Simulation summary

Mg3MoP4 (Pmn21, #31) (+1% axial strain along [100] at fixed cross-section) was studied in PET-OMAD-S (machine-learned potential) (remark: without LO-TO splitting), where its highest zone-center phonon frequency equals 420 cm⁻¹. GaAl2N3 (I4/mmm, #139) (at 5 GPa) was studied in r2SCAN, where its volume equals 8 Å³ per atom. Ir10NiAg (I4/mmm, #139) was studied in PET-OMat-S (machine-learned potential), where its volume equals 14 Å³ per atom. Within optB88-vdW, Cs3AgTe (P63/m, #176) (remark: doubtful: it includes the strain energy of another functional's geometry) is found to have a formation energy of -0.7 eV per atom. Ge2In2Te5 (P-3m1, #164) was studied in LAK (remark: doubtful: it includes the strain energy of another functional's geometry), where its formation energy equals -0.1 eV per atom. Within optB88-vdW, LuScCCl2 (P2/m, #10) is found to have a hole mass (harmonic mean over directions) of 0.843 m_e and an energy of mixing from Lu2CCl2 and Sc2CCl2 in the R-3m structure of 8.163 meV/atom. Within PBEsol, Zr4Si7Ge (Cm, #8) is found to have a volume of 16 Å³ per atom. TlHSiF6 (P1, #1) was studied in PBEsol, where its formation energy equals -2.6 eV per atom. Within r2SCAN+SOC, Pt3Au6ZnHg2 (Cmm2, #35) ((100)-plane biaxial strain: -2%) is found to have a density of states within about 0.4 eV of the Fermi level of 0.308 states/eV per atom. RbSrTlCl6 (P312, #149) was studied in PBEsol, where its shear modulus (Hill average) equals 4.43 GPa, its Young's modulus (Hill average) equals 11.85 GPa, its elastic constant C11 equals 24.68 GPa, its elastic constant C12 equals 15.67 GPa and its elastic constant C13 equals 8.82 GPa. La2PdAgGe2 (P-6m2, #187) was studied in r2SCAN, where its resistivity times mean free path, ρλ (along c) equals 236.3 10⁻¹⁶ Ω m². YScZn4 (C2/m, #12) was studied in r2SCAN, where its density of states within about 0.2 eV of the Fermi level equals 0.633 states/eV per atom, its shear modulus (Hill average) equals 37.33 GPa, its Young's modulus (Hill average) equals 95.99 GPa, its Poisson's ratio (Hill average) equals 0.286, its longitudinal speed of sound in a polycrystal equals 4.531 km/s and its transverse speed of sound in a polycrystal equals 2.481 km/s.